Calculated properties

Within r2SCAN-L, TaNb2W2Si10 [Fmmm] is found to have a N(E) within ~0.4 eV of E_F of 0.235 states/eV per atom.
Ir2Rh [I4_1/amd] was studied in HSE06 hybrid DFT (remark: doubtful: it includes the strain energy of another functional's geometry), where its E_form equals -0.01 eV/atom.
LiYS2 [I4_1/amd] was studied in MS-B86bl, where its calculated largest gap near E_F equals 2.411 eV and its calculated energy gap between occupied and unoccupied states equals 2.411 eV.
Within r2SCAN meta-GGA, a neutral Ti vacancy (V_Ti) (site 1 of 3) in Ti3CrAl2C2 [P3m1] (32-atom cell, from the pure elements) (remark: doubtful: it includes the strain energy of another functional's geometry) is found to have a defect formation energy of 4.13 eV.